Simulation summary

N-substituted m-phase ZrO2 (P21/c) with an anion-site N fraction of 3.12% and a compensating O-vacancy fraction of 1.56% (in-plane lattice fixed to that of the (111)-oriented polar phase under -2% biaxial strain, own lowest-energy orientation, Zr32O61N2 supercell) was studied in r2SCAN+rVV10 (remark: the monoclinic phase is strongly distorted), where its average Bader charge per O atom equals -1.34 e.